Benchmark for Mg2LaNi9 (R-3m)

Lattice constant a
- calculated, PBE: 4.895 Å
- calculated, PBEsol: 4.832 Å
- calculated, r2SCAN: 4.867 Å
- measured: 4.923 Å (PuNi3 type)
- measured: 4.938 Å (PuNi3 type)

Density
- calculated, PBEsol: 7.52 g/cm³
- calculated, r2SCAN: 7.39 g/cm³
- measured: 7.11 g/cm³

Lattice constant c
- calculated, r2SCAN: 23.52 Å
- calculated, PBE: 23.68 Å
- calculated, PBEsol: 23.45 Å
- measured: 23.836 Å (PuNi3 type)
- measured: 23.875 Å (single crystal XRD)
- measured: 23.866 Å (PuNi3 type)